BaIrSbF in P4/mmm / r²SCAN / shear modulus 36 GPa / Young's modulus 93 GPa
Y3MgB5 in R-3m / r²SCAN / shear modulus 72 GPa / Young's modulus 176 GPa
RbScTiO4 in P-1 / r²SCAN+rVV10 / shear modulus 35 GPa / Young's modulus 92 GPa
lithium gallium oxide in Pna2₁ / PBE / shear modulus 47 GPa / Young's modulus 120 GPa
V₂YCs₃O₈ in P3̄m1 / r²SCAN+rVV10 / shear modulus 22 GPa / Young's modulus 58 GPa
Al₃CuRh₄ in P4/mmm / r²SCAN / shear modulus 108 GPa / Young's modulus 277 GPa
praseodymium hexaboride in Pm3̄m / PBE / shear modulus 114 GPa / Young's modulus 282 GPa
TlBiF6 in Pmn21 / r²SCAN / shear modulus 37 GPa / Young's modulus 96 GPa
PbCsIO₆ in P312 / r²SCAN+rVV10 / shear modulus 19 GPa / Young's modulus 51 GPa
CuMg₂ in Fddd / PBE / shear modulus 29.9 GPa / Young's modulus 76 GPa
ScGdSi₂ in Pmmn / PBE / shear modulus 61 GPa / Young's modulus 150 GPa
hexagonal Laves phase Ru₂Sc / r²SCAN / shear modulus 51 GPa / Young's modulus 142 GPa